Simulation summary

compound, symmetry, method, result
SrSnI4, C2/m, r²SCAN+rVV10, mean Bader charge on strontium atoms 1.53 e; mean Bader charge on tin atoms 0.98 e; mean Bader charge on iodine atoms -0.63 e
Ti5MnRu6, "Immm, #71", r²SCAN, mean Bader charge on titanium atoms 1.45 e; mean Bader charge on manganese atoms 0.61 e; mean Bader charge on ruthenium atoms -1.31 e
PbMgSn2Cl8, "P2/m, #10", r²SCAN+rVV10, mean Bader charge on lead atoms 1.35 e; mean Bader charge on magnesium atoms 1.74 e; mean Bader charge on tin atoms 1.37 e; mean Bader charge on chlorine atoms -0.73 e
NiSc3I3, "P2_1/m, #11", r²SCAN+rVV10, mean Bader charge on nickel atoms -2.28 e; mean Bader charge on scandium atoms 1.51 e; mean Bader charge on iodine atoms -0.75 e
Hf4Co3Cu, "Pmm2, #25", r²SCAN, mean Bader charge on hafnium atoms 1.39 e; mean Bader charge on cobalt atoms -1.44 e; mean Bader charge on copper atoms -1.24 e
(H3O)SbBr6·2H2O, "P2_1/c, #14", r²SCAN+rVV10, mean Bader charge on antimony atoms 1.83 e; mean Bader charge on oxygen atoms -1.24 e; mean Bader charge on hydrogen atoms 0.64 e; mean Bader charge on bromine atoms -0.44 e
MgCu2Si, "Cmcm, #63", r²SCAN, mean Bader charge on magnesium atoms 1.62 e; mean Bader charge on copper atoms -0.50 e; mean Bader charge on silicon atoms -0.63 e
FeV2O6, "P2_1/c, #14", r²SCAN+U, mean Bader charge on iron atoms 1.97 e; mean Bader charge on vanadium atoms 2.31 e; mean Bader charge on oxygen atoms -1.10 e